| Compound | Space group | System | Method | First-shell Si bond distance (max.) [Å] | ε⊥ (normal to the (001) plane) [%] |
|---|---|---|---|---|---|
| ScInSi2O7 | Imma | -2% biaxial strain in the (001) plane | r²SCAN | 1.787 | 1.235 |